DFT results

Q: What does r²SCAN+rVV10//rev-vdW-DF2 give for CH2C(C)OH adsorbed on Ir(100) (remark: the same calculation in rev-vdW-DF2 missed its lab check)?
A: The formation energy (against CH4(g), H2O(g) and H2(g)) is 2.82 eV.

Q: What does RPBE//rev-vdW-DF2 give for CH3CHC adsorbed on Rh(100) (remark: the same calculation in rev-vdW-DF2 missed its lab check)?
A: The formation energy (against CH4(g) and H2(g)) is 2.90 eV.

Task: estimate the rev-vdW-DF2 result for dmap adsorbed on Ni-terminated δ-Ni2Si(100) (axes b < a < c) precovered with 15.3 Si per nm² (1.05 nm² cell, dmap: 1-dimethylamino-2-propoxide) (remark: this method missed its lab check on clean surfaces).
Answer: formation energy (against CH4(g), H2O(g), NH3(g) and H2(g)) 2.60 eV and change in adsorption energy from the clean surface (positive if weaker) -0.01 eV

Task: estimate the HSE result for interstitial O near the interface of Hf0.5Zr0.5O2/SiO2 on Si(001) (1.5 Å into the amorphous SiO2 from interface 3, the second interface of SiO2 with Hf0.5Zr0.5O2, bonded to 1 O + 1 Si at charge 0, bonded to 2 Si at charge -2, Fermi level at the VBM of Si, against O2 molecules) (remark: one site in one model; not converged with the cell's size; not checked against measurements).
Answer: formation energy (charge -1) 0.76 eV and formation energy (charge -2) -0.51 eV

Task: estimate the r²SCAN+rVV10//rev-vdW-DF2 result for Hf(HCl)CpNCl2 adsorbed on Hf/N-terminated HfN(100) (remark: the same calculation in rev-vdW-DF2 missed its lab check; an adsorbate's ring lies on the surface, and has nearly left its metal; some starts fell apart, so it may be short-lived).
Answer: formation energy (against Hf(s), CH4(g), HCl(g), NH3(g) and H2(g)) -2.32 eV

Task: estimate the rev-vdW-DF2 result for CH3NC(CH2)N on η2-CuAl(001), Al/Cu termination, axes chosen so that b < c < a (remark: this method missed its lab check).
Answer: formation energy (against CH4(g), NH3(g) and H2(g)) 2.05 eV

Task: estimate the DD-PBE0 result for oxygen interstitial in melt-quenched amorphous InGaZnO4 (270 K/ps) (at a site where it rests at charge 0 as a peroxide ion, with O bonded to Zn at 2.01 Å, Zn at 2.05 Å, In at 2.34 Å, and O bonded to Zn at 2.06 Å, Ga at 2.14 Å, Fermi level at the conduction band minimum, against ½O2) (remark: a learned potential made the glass; not checked against measurements, and a related check on crystals missed; a single hole may be bound too weakly; one site in one model; a lower form of another sort isn't counted).
Answer: formation energy (charge -1) -0.12 eV

Task: estimate the RPBE//rev-vdW-DF2 result for C* on Si-terminated TaSi2(10-12) pre-covered with 15.7 Si nm⁻² (lateral cell area: 1.53 nm²) (remark: the same calculation in rev-vdW-DF2 missed its lab check on clean surfaces; the surface itself rearranges; the layer rearranges into a lower form than its reference; an adsorbed state may be short-lived; the layer has a lower arrangement that the search missed; the layer is metastable).
Answer: formation energy (against CH4(g) and H2(g)) 2.34 eV

Q: What does HISS give for V_O near the a-La2O3/a-HfO2 interface (d = 4.1 Å from interface 2 into a-HfO2, local coordination 3 × Hf, E_F = E_V (a-La2O3), μ ref. O2 molecule) (remark: one site in one model; not checked against measurements)?
A: The formation energy (charge +1) is 3.18 eV, the formation energy (charge 0) is 6.84 eV, the formation energy (charge -1) is 11.67 eV and the formation energy (charge -2) is 16.44 eV.

Q: What does r²SCAN give for interstitial H near the interface of HfO2/SiO2 on Si(001) (4.8 Å into the amorphous HfO2 from interface 2, the first interface of SiO2 with HfO2, bonded to 1 O at charge +1, bonded to 3 Hf at charge -1, Fermi level at the VBM of Si, against H2 molecules) (remark: one site in one model; not checked against measurements)?
A: The formation energy (charge +1) is 0.60 eV and the formation energy (charge -1) is 0.41 eV.

Q: What does r²SCAN give for Si on Hf's site near the interface of HfO2 on Si(001) (3.6 Å into the amorphous HfO2 from interface 1, the upper (001) face of Si against HfO2, at a site bonded to 8 O, Fermi level at the VBM of Si, against Si and hcp Hf) (remark: one site in one model; includes a wider rearrangement of the stack; not converged with the cell's size; not checked against measurements)?
A: The formation energy (charge 0) is 1.62 eV.

Task: estimate the r²SCAN result for an O vacancy close to the SiO2/Si0.25Ge0.75(001) interface, with unstrained Si0.25Ge0.75 (interface 1, 1.5 Å into a-SiO2, site CN = 2 (Si), ε_F at VBM of Si0.25Ge0.75, μ set by the O2 molecule) (remark: one site in one model; not checked against measurements).
Answer: formation energy (charge +1) 6.77 eV and formation energy (charge 0) 4.73 eV